{"formula": "fluorine-terminated silicon (111) with one Si-F bond per top-layer atom", "case": "etch step (*Si)SiF3 + H2O(g) → *SiH + SiF3(OH)(g) (H2O breaking the last Si-Si back bond; once the site has reacted with 2 F2), 1.15 nm² cell", "xc": "r²SCAN+rVV10", "remark": "an adsorbed atom starts beneath the surface; may include the relief of strain in an etched pit; other bonds change too", "newly formed Si–H bond distance in the product state [Å]": 1.47}